First-principles data

tetragonal AgPdZr$_4$ (P4/mmm, tetragonal), neutral vacant palladium site (Va$_{\mathrm{Pd}}$), 24 atoms/cell; HSE06 hybrid DFT; D(E) averaged from about 0.4 eV below to about 0.4 eV above E$_F$: 0.532 states/eV per atom
trigonal Ti$_3$CAsN (P-3m1, trigonal), sulfur at the nitrogen position (S$_{\mathrm{N}}$), 1 in every 8 substituted; DFT (PBEsol); D(E) averaged from about 0.4 eV below to about 0.4 eV above E$_F$: 0.430 states/eV per atom
rhombohedral NbTa$_2$VC$_4$ (R-3m, rhombohedral), chromium at the niobium position (Cr$_{\mathrm{Nb}}$), 1 in every 4 substituted; DFT (PBEsol); D(E) averaged from about 0.4 eV below to about 0.4 eV above E$_F$: 0.387 states/eV per atom; spin polarization around the Fermi energy: -2.86 %; highest spin moment of any atom: 1.378 Bohr magnetons
hexagonal BiMnMg$_{14}$ (P-6m2, hexagonal); HSE03; D(E) averaged from about 0.4 eV below to about 0.4 eV above E$_F$: 0.409 states/eV per atom; spin polarization around the Fermi energy: -6.45 %; highest spin moment of any atom: 4.606 Bohr magnetons